Crystal; Space group; Functional; Free-carrier plasma energy without interband screening [eV]; Smallest principal value of unscreened ħω_p [eV]; Energy of the lowest-lying plasmon [eV]; Plasmonic figure of merit −ε′/ε″ at 633 nm; Opaque-surface solar absorptance α_sol [%]; Daylight transmittance of a 10 nm film [%]
YRh2Zn4; P42/mnm; r2SCAN; 5.12; 4.54; 5.89; 0.32; 36; 23